alpha-aluminum oxide (space group R3̄c), W-for-Al substitution, zero charge, 3 unpaired e⁻, directional avg.
functional: r²SCAN + T-matrix and Boltzmann transport
remark: this method missed its lab check; leaves out scattering by the defect's spin or reorientation; may not be converged in the phonon mesh
n_defect for a 10% reduction in κL at 300 K: 1.3e+19 per cm³
n_defect for a 50% reduction in κL at 300 K: 2.4e+20 per cm³

the aqueous equilibrium [TiF3(H2O)3] + F⁻ ⇌ [TiF4(H2O)2]⁻ + H2O
functional: LC-ωPBE-D3(BJ)/SMD//B3LYP-D4 with no outer waters
remark: the same calculation in ωB97M-V/SMD missed its lab check; the method's mean absolute error on like measurements is 8.8 log units
log₁₀ K_bind (25 °C): 13.4

reaction Co(CO)* → Co* + CO* on Co/Si-terminated CoSi(100) precovered with 13.7 Si per nm², 1.17 nm² of surface per periodic cell
functional: harmonic transition-state theory on RPBE//rev-vdW-DF2
remark: an adsorbed state may be short-lived; the barrier may be too high, as the path starts above the reactants' lowest state; the saddle has no imaginary mode on a rigid slab
base-10 logarithm of the per-site reverse rate constant in s⁻¹ at 300 °C and unit coverages: 9.5

4H-silicon carbide, W-for-Si substitution, polytype 4H, quasicubic silicon site, charge-neutral with 2 unpaired electrons, 1×10^20 defects per cm³
functional: r²SCAN + T-matrix and Boltzmann transport
remark: this method missed its lab check; leaves out scattering by the defect's spin or reorientation
⟨τph-def⁻¹⟩ at 2 THz (IFC perturbation only): 0.19 ns⁻¹
⟨τph-def⁻¹⟩ at 3 THz (IFC perturbation only): 1.1 ns⁻¹
⟨τph-def⁻¹⟩ at 4 THz (IFC perturbation only): 5.0 ns⁻¹
⟨τph-def⁻¹⟩ at 6 THz (IFC perturbation only): 120 ns⁻¹
⟨τph-def⁻¹⟩ at 8 THz (IFC perturbation only): 110 ns⁻¹
⟨τph-def⁻¹⟩ at 12 THz (IFC perturbation only): 46 ns⁻¹

freestanding (101)-oriented ZrO₂ thin film 12 cation layers thick, cut from the ferroelectric orthorhombic Pca2_1 phase, polarization along c, 1 OH⁻ adsorbed on the positive surface and 1 H⁺ on the negative surface per 37 Å² cell
functional: PBEsol on r²SCAN+rVV10 geometries
remark: not checked against measurements; rough, as the bare film leaves this phase
H₂O adsorption energy per pair of charges placed on the faces, relative to the clean slab (negative if exothermic): -2.724 eV

oxidative reaction between the HO₂⁻ ion and the Si–H bond of Si(GeH₃)(SiH₃)(OH)–H (model cluster for SiGe) in aqueous medium, 3 extra explicit H2O, [etchant] = 1 M, multistep oxidation pathway
functional: r²SCAN-D4/SMD//B3LYP-D4
remark: this method missed its lab check
Gibbs free energy of association of the separated reactants into the reactant complex at 25 °C: -17.9 kJ mol⁻¹
free energy of the Si–O bond-forming transition state TS1 relative to the isolated reactants at 25 °C: 16.0 kJ mol⁻¹
ΔG of the adduct intermediate with respect to the separate reactants at 25 °C: -10.1 kJ mol⁻¹
ΔG(TS2) vs. separated reactants (O–H formation, Si–H and O–O scission, H transfer, 25 °C): 5.6 kJ mol⁻¹
ΔGPC relative to isolated reactants (T = 25 °C): -447.7 kJ mol⁻¹

clean Si(001)-2x1, reaction H2O(g) → OH* + H* (dissociative adsorption; OH goes to the Si atom and H to the Ge atom) at neighbouring atoms of two dimers in one row (bare Si and bare Ge), cell cross-section 2.36 nm² parallel to the surface
functional: rev-vdW-DF2//r²SCAN+rVV10
remark: not checked against measurements; the path was followed in a higher electronic state
energy of the product relative to the separated reactants: -1.63 eV

fourth intermediate in the aqueous cleavage of the Si-N bond of Si(NH2)2F-NHSiH3 (a cluster model of silicon nitride) by HCl, 3 further explicit waters, etchant at 1 mol/L, its parts already together, associative path; at this point: adduct
functional: B3LYP-D4/C-PCM
Si–N distance to the leaving group: 1.967 Å

Al(C2H5)2(MeCp) adsorbed on Al/Sc-terminated Al3Sc(111)
functional: optB88-vdW//rev-vdW-DF2
remark: the same calculation in rev-vdW-DF2 missed its lab check
adsorption energy E_ads (negative = bound): -1.75 eV
formation energy relative to Al(s), CH₄(g) and H₂(g): 7.21 eV

a-SiO₂ (4.1 OH/nm²), Al atom (bonded to 3 C, and to O of the surface) of intact adsorbed AlMe3, surface coverage 0.69 nm⁻²
functional: HSE06 ΔSCF on r²SCAN+rVV10 geometries
remark: not checked against measurements; one small patch, and a learned potential made the glass; the surface is metastable, as it has a lower form; at best metastable, as a reacted form is lower
XPS chemical shift of Al 2p3/2 with respect to Al bound to 3 C in gaseous trimethylaluminium: -1.66 eV

bare Ru(0001), H2 adsorbed on a full inhibitor layer of trimethoxy(propyl)silane (bound by Si(nPr)(OMe)3 → SiC6H15O3* + ½ H2; 1.9 per nm²), 1.57 nm² cell, gas at 10 Pa
functional: transition-state theory on optB88-vdW//r²SCAN+rVV10
remark: r2SCAN+rVV10 missed its lab check on layers' densities and losses; the adsorbed molecule has a nearly broken bond; the reference surface relaxed to a lower form
base-10 logarithm of the equilibrium fractional coverage of the intact adsorbate at 250 °C, without reactions: -8.9

pristine Cu(111), ordered monolayer of the phosphonic acid C10H6F17O3P (R-PO(OH)2 → RPO3* + H2, R = 1H,1H,2H,2H-perfluorodecyl), grafting density 3.04 molecules/nm², 1 per simulation cell
functional: optB88-vdW on rev-vdW-DF2 geometries
remark: not checked against measurements; noisy by about 0.05 eV
WF of the uncoated surface: 5.06 eV

C (space group Fd-3m), Al on C's site next to O on C's site, in its lowest form at each charge
functional: DD-r²SCAN
lowest of the three principal elastic dipole components, charge +1, Fermi level pinned to the VBM (positive = lattice dilation): 23.3 eV
middle of the three eigenvalues of the elastic dipole P, charge state q = +1, Fermi level pinned at the VBM, P > 0 for expansion: 35.0 eV
largest elastic dipole eigenvalue at charge +1, Fermi energy at the valence-band maximum (positive if the lattice expands): 35.0 eV

orthorhombic antimony triselenide (space group Pnma), Na-for-Sb substitution, 4c Wyckoff site, 6 Se neighbors at an average of 2.95 Å, chemical potentials referenced to the elemental phases (Δμi = 0)
functional: r²SCAN+rVV10 with HSE06 band edges
remark: not checked against measurements
formation energy with the Fermi level at midgap: -1.41 eV
q minimizing the formation energy E_f(q) at EF = Eg/2 above the VBM: -2 e

e + HNCO → H + NCO+ + 2e (dissociative ionization, gas phase), parent molecule: isocyanic acid
functional: r²SCAN-D4//ωB97X-D3(BJ)
thermochemical reaction threshold ΔE(0 K): 16.34 eV

β-Si₃N₄(0001) with 6.0 NH₂/nm² and 6.0 NH/nm², band of the symmetric N-H stretch of weakly hydrogen-bonded NH2 bonded to Si (4 modes per cell) at the reacting site before the step N-H* + SiMe3(NMe2) → N-SiMe2(NMe2)* + CH4, cell covering 1.5 square nanometres
functional: rev-vdW-DF2
remark: such values missed their lab check in r2SCAN+rVV10
harmonic vibrational frequency (intensity-weighted average): 3392 cm-1

H–Si(100)(2×1) with one Si–H bond per dimer atom, surface Si atom (bonded to H and 2 Si, and to C of the adsorbate; 0.1 Å above the adsorbate-free surface's top heavy atom) beside reacted ZnMe2 (split into CH3Zn (on Si) and CH3 (on Si)), surface coverage 0.85 nm⁻²
functional: r²SCAN+rVV10
remark: other products may be lower
length of the Si–H bond: 1.50 Å
d_min(Si–Si): 2.35 Å
longest Si–Si bond: 2.36 Å
bond length between surface Si and adsorbate C: 1.89 Å

Si(100)-(2×1) with H-Si-Si-H dimers versus OH-terminated amorphous SiO₂ (4.1 groups/nm²), initial uptake of HfCl4 after the inhibitor (dimethylamino)trimethylsilane (100 Pa; a layer with a one-molecule gap in each cell wherever it stays), under 10 Pa of precursor
functional: transition-state theory on r²SCAN+rVV10 (no better than guessing on published processes)
remark: this method missed its lab check on sticking probabilities; first steps on ideal surfaces, not a film's selectivity; one patch of a glass that a learned potential made; the limits are for a further step that takes 1 s or no time; the slab has a lower form; this approach missed its lab check on selectivity; uptake on SiO2 may be too high
decadic logarithm of the rate of uptake on H-terminated Si normalised to that on SiO₂ (lower bound, 150 °C): -18.6
decadic logarithm of the rate of uptake on H-terminated Si normalised to that on SiO₂ (lower bound, 250 °C): -15.1
log10 uptake rate ratio (H-terminated Si/SiO₂, 150 °C, upper bound): -12.2
log10 uptake rate ratio (H-terminated Si/SiO₂, 250 °C, upper bound): -9.9

NH₃ adsorbed on the W(110)(2×1)-O surface with O in threefold hollows at 1/2 ML, molecular adsorption, coverage 0.88 nm⁻²
functional: vdW-DF2
remark: not checked against measurements
adsorption energy (negative if bound): -0.87 eV

HMe-amd adsorbed on Ni/Si-terminated NiSi(111), HMe-amd: N,N'-dimethylacetamidine
functional: rev-vdW-DF2
remark: this method missed its lab check
adsorption energy E_ads (negative = bound): -2.46 eV
formation energy relative to CH₄(g), NH₃(g) and H₂(g): 2.09 eV

Lu,Ta co-doped antipolar orthorhombic Pbca HfO₂ with 6.25% Lu and 6.25% Ta on the cation sites, fully relaxed Hf₂₈Lu₂Ta₂O₆₄ supercell, one special quasi-random structure
functional: r²SCAN+rVV10
remark: not checked against measurements
shortest axis of the pseudocubic unit cell: 4.995 Å
intermediate pseudocubic lattice parameter: 5.052 Å
largest pseudocubic lattice parameter: 5.220 Å

gaseous ReI3, name: rhenium triiodide
functional: binary-encounter-Bethe (BEB) theory on Hartree-Fock orbitals with an ωB97M-V threshold
remark: not checked against measurements; Hartree-Fock's electronic state may differ from DFT's
electron-impact total ionization cross section (TICS) at 10 eV: 0.265 Å²
electron-impact total ionization cross section (TICS) at 12 eV: 1.84 Å²
electron-impact total ionization cross section (TICS) at 15 eV: 5.51 Å²
electron-impact total ionization cross section (TICS) at 20 eV: 10.7 Å²
electron-impact total ionization cross section (TICS) at 30 eV: 16.3 Å²
electron-impact total ionization cross section (TICS) at 50 eV: 19.5 Å²

a-TiO₂ (4.1 OH/nm²), reaction C4H12NSi* + H2O → C4H13NOSi + H* at a full inhibitor layer of bis(dimethylamino)dimethylsilane (bound by SiMe2(NMe2)2 + H* → SiC4H12N* + C2H7N; 2.0 per nm²), in-plane cell area 1.46 nm², pressure of the gas 10 Pa
functional: transition-state theory on r²SCAN+rVV10
remark: this method missed its lab check on layers' densities and losses; one patch of a glass that a learned potential made; the loss may only thin the layer; with estimated vibrations
log10(net TOF / s⁻¹) at 150 °C, without competing reactions: -5.2
log10(net TOF / s⁻¹) at 250 °C, without competing reactions: -4.3
log10(net TOF / s⁻¹) at 350 °C, without competing reactions: -3.7
log10(net TOF / s⁻¹) at 450 °C, without competing reactions: -3.2

O at the coincidence interface of Ir(111) with N-terminated WC-type TaN(0001), one solute atom per 1.02 nm², matched at 16:13 surface cells, rotated by 13.9°, TaN strained by 2.7% and 2.7%
functional: DFT-r2SCAN
remark: not checked against measurements; an idealized interface, with no sites tried inside the TaN; the fracture surfaces are metastable; the host has moments that may be an artifact
free-surface segregation energy of a substitutional solute in iridium, segregated to the Ir fracture surface (negative if bound): -4.02 eV